First-principles data

- Hf4O20STe3 (Pm): DFT (LDA) (remark: doubtful: it includes the strain energy of another functional's geometry) energy of mixing from HfSO5 and HfTeO5 in the Pnma structure -2.880 meV/atom
- Hf2O10STe (Pmc21): DFT (LDA) (remark: doubtful: it includes the strain energy of another functional's geometry) energy of mixing from HfSO5 and HfTeO5 in the Pnma structure 37.57 meV/atom